r²SCAN on r²SCAN+rVV10 geometries predicts that a surface W atom (bonded to 10 W, and to Cl of the adsorbate; level with the adsorbate-free surface's top heavy atom; one of 4 alike) beside reacted BCl3 (split into BCl (on W) and 2 × Cl (on W)) on uncovered (110) face of tungsten (surface coverage 0.88 nm⁻²) (remark: other products may be lower) has a net Bader charge of the tungsten atom in the ground state of 0.16 e, a final-state partial charge on W from Bader analysis, including the charge of the core hole of -0.41 e and a spread of initial-state W 4f7/2 binding-energy shifts over like sites (maximum minus minimum) of 0.09 eV.